First-principles data

Ba2CuSi (R3m)
functional: DFT-HSE06
density of states within about 0.2 eV of the Fermi level: 0.340 states/eV per atom
mean Fermi velocity: 4.176 10⁵ m/s
shear modulus (Hill average): 7.07 GPa
Young's modulus (Hill average): 18.55 GPa
elastic constant C11: 51.32 GPa
elastic constant C12: 10.97 GPa

MgZr3 (Pmm2)
functional: rev-vdW-DF2
remark: doubtful: the average over energy may be far from the value at the Fermi level itself, and can even change the other way
density of states within about 0.2 eV of the Fermi level: 1.140 states/eV per atom

LuCoIrGe2 (I-4m2), in the unit cell of LaCoIrGe2
functional: DFT-r2SCAN
density of states within about 0.2 eV of the Fermi level: 0.383 states/eV per atom

CaScS2 (P6_3/mmc), in the unit cell of CaYS2
functional: mBEEF
density of states within about 0.2 eV of the Fermi level: 0.528 states/eV per atom

Bi2PS (R-3m), in the unit cell of Bi2AsS
functional: WC
density of states within about 0.2 eV of the Fermi level: 0.469 states/eV per atom
mean Fermi velocity: 8.412 10⁵ m/s

Rh2CuGa (Fm-3m)
functional: DFT-r2SCAN
density of states within about 0.2 eV of the Fermi level: 0.925 states/eV per atom
mean Fermi velocity: 3.770 10⁵ m/s

SrCaRhGa (R3m)
functional: DFT-PBEsol
density of states within about 0.2 eV of the Fermi level: 0.728 states/eV per atom
mean Fermi velocity: 4.274 10⁵ m/s
shear modulus (Hill average): 9.10 GPa
Young's modulus (Hill average): 24.80 GPa
elastic constant C11: 68.11 GPa
elastic constant C12: 48.02 GPa

In3AlSb2As2 (R3m), -1.2% biaxial strain in the (0001) plane
functional: DFT-HSE06
density of states within about 0.2 eV of the Fermi level: 0.022 states/eV per atom
energy relative to the unstrained cell: 3.032 meV/atom
mean in-plane stress, positive in tension: -1.360 GPa

Zr4CN3 (Cmmm)
functional: vdW-DF3-opt1
density of states within about 0.2 eV of the Fermi level: 0.290 states/eV per atom

ε1-tricopper germanide (Pmmn), under uniaxial strain of -1% in the [001] direction
functional: vdW-DF3-opt1
density of states within about 0.2 eV of the Fermi level: 0.271 states/eV per atom
energy relative to the unstrained cell: 0.471 meV/atom
uniaxial stress, positive in tension: -0.995 GPa

WTaGeSi3 (Amm2)
functional: DFT (LDA)
density of states within about 0.2 eV of the Fermi level: 0.244 states/eV per atom

YNb2Al4 (I4/mmm)
functional: HSE12s
density of states within about 0.2 eV of the Fermi level: 0.393 states/eV per atom